{"formula": "tetragonal FeRu5Si4", "sg": "P4/mmm, no. 123", "xc": "DFT (PBEsol)", "remark": "not the ground state; doubtful", "density of states within about 0.2 eV of the Fermi level [states/eV per atom]": 0.397}
{"formula": "tetragonal SrSnSe2", "sg": "P4/mmm, no. 123", "xc": "vdW-DF", "hole mass (harmonic mean over directions) [m_e]": 0.099, "energy relative to the Cm structure [meV/atom]": 2.75}